Computed values

formula & space group & case & functional & remark & WF [eV] \\
\hline
CoNi$_2$Al$_4$(1 0 0) surface & No. 12 & 8.8 Å film & DFT (r2SCAN) & doubtful: the k-mesh, or the interpolation on it, may be too coarse & 4.30 \\
ScV2Ga4 & I4/mmm & (101) surface, 8.0 Å film & DFT (r2SCAN) & - & 4.77 \\
Y$_3$Ag$_3$Si$_2$Ge(10$\bar{1}$0) surface & No. 189 & 6.0 Å film & vdW-DF & - & 2.65 \\
Ti$_3$In$_3$Al$_2$ & - & thin (10$\bar{1}$0)-oriented layer, about 13 Å thick (on the ordered crystal's own axes), with Rh for the outermost Al & DFT (r2SCAN) & - & 4.22 \\
Ge$_6$SiC(0 1 0) surface & No. 8 & 5.6 Å film & HISS & - & 5.19 \\
BaPtGe(0 0 1) surface & No. 198 & 6.7 Å film & DFT (PBEsol) & - & 2.54 \\
Cu$_2$SnP$_2$(10$\bar{1}$1) surface & No. 164 & 11.8 Å film & hybrid DFT (HSE06) & - & 4.60 \\
ScZr$_2$Fe(0 0 1) surface & No. 62 & 8.5 Å film & DFT (r2SCAN) & - & 3.65 \\
Sc$_4$AsS$_3$(1 0 0) surface & No. 139 & 13.1 Å film & WC & - & 3.00 \\
Cu5Al & P-62m & (10-10) surface, 3.8 Å film & hybrid DFT (HSE06) & - & 4.14 \\
Ti$_3$Cu$_2$Al$_4$(0 0 1) surface & No. 12 & 6.8 Å film & optB88-vdW & - & 4.50 \\
In$_2$CoNiSb$_2$ & - & thin (11$\bar{2}$0)-oriented layer, about 9 Å thick ({110} on the underlying cubic axes), with Cu for the outermost Co & WC & - & 4.27 \\
HfVS$_2$Se$_2$ & - & neutral hafnium vacancy (Vac$_{\mathrm{Hf}}$) in a sheet, 36-atom cell & HSE12 & doubtful: this k-mesh is coarse for a metal & 6.13 \\
Ir3Ni & I4/mmm & (100) surface, 3.7 Å film & hybrid DFT (HSE06) & - & 5.56 \\
NbSe$_5$ & No. 63 & two-dimensional structure, 3 layers & r2SCAN+D3(BJ) & doubtful & 4.37 \\
Ru$_2$ZnO$_6$(0 0 1) surface & No. 136 & 9.1 Å film & DFT (r2SCAN) & - & 5.56 \\
Sr$_4$Mg$_3$Al(1 1 0) surface & No. 123 & 14.3 Å film & hybrid DFT (HSE06) & - & 2.78 \\
HfZr$_2$TiN$_4$(0 1 0) surface & No. 12 & 6.3 Å film & AM05 & - & 2.60 \\
GeSi6C & R3m & (11-20) surface, 7.4 Å film & DFT (r2SCAN) & - & 5.06 \\
C14 Nb$_2$Ni$_3$Si(10$\bar{1}$0) surface & - & 4.2 Å film & DFT (r2SCAN) & - & 4.09 \\
FrAlGe(1 0 0) surface & No. 129 & 10.8 Å film & hybrid DFT (HSE06) & - & 2.47 \\
MgCuSb & P63mc & (10-10) surface, 3.7 Å film & DFT (r2SCAN) & - & 4.49 \\
Ta$_5$Rh$_4$Pt(1 0 1) surface & No. 123 & 11.2 Å film & DFT (PBEsol) & - & 4.24 \\
Nb$_2$Te & No. 129 & two-dimensional structure, 2 layers & r2SCAN+D3(BJ) & - & 3.84 \\